Q: What does DFT-r2SCAN give for CuAu-ordered CuInS2 (P-4m2)?
A: The In quadrupolar coupling magnitude is 6.67 MHz, the maximum indium nuclear quadrupole resonance (NQR) frequency is 1.11 MHz, the electric field gradient (EFG) V_zz at sulfur nuclei is -6.35 ×10²¹ V/m², the η_Q(S) is 0.56, the S quadrupolar coupling magnitude is 10.7 MHz and the maximum sulfur nuclear quadrupole resonance (NQR) frequency is 5.60 MHz.

Task: estimate the DFT-r2SCAN result for CoGaLa (P21/c).
Answer: Co quadrupolar coupling magnitude 104 MHz, maximum cobalt nuclear quadrupole resonance (NQR) frequency 22.2 MHz, electric field gradient (EFG) V_zz at gallium nuclei -13.7 ×10²¹ V/m², η_Q(Ga) 0.81, Ga quadrupolar coupling magnitude 56.8 MHz and maximum gallium nuclear quadrupole resonance (NQR) frequency 31.3 MHz

Task: estimate the r2SCAN+rVV10 result for AsCl6HgRb (P312).
Answer: As quadrupolar coupling magnitude 0.802 MHz, maximum arsenic nuclear quadrupole resonance (NQR) frequency 0.401 MHz, electric field gradient (EFG) V_zz at chlorine nuclei -11.4 ×10²¹ V/m², η_Q(Cl) 0.87, Cl quadrupolar coupling magnitude 22.5 MHz and maximum chlorine nuclear quadrupole resonance (NQR) frequency 12.6 MHz

Q: What does r2SCAN+rVV10 give for boron oxyfluoride (BOF) (Cm)?
A: The O quadrupolar coupling magnitude is 5.70 MHz, the maximum oxygen nuclear quadrupole resonance (NQR) frequency is 1.63 MHz, the electric field gradient (EFG) V_zz at fluorine nuclei is 14.2 ×10²¹ V/m² and the η_Q(F) is 0.82.